Calculated properties

We ran rev-vdW-DF2 on F adatom on the Mo(110) surface with an initial C areal density of 11.6 nm⁻² (surface cell area 1.12 nm²) (remark: the surface itself rearranges; the layer rearranges into a lower form than its reference; the search may have missed a lower arrangement of the layer; may include a further rebuilding of the surface) and found that its shortest bond from adsorbate F to surface Mo is 1.88 Å.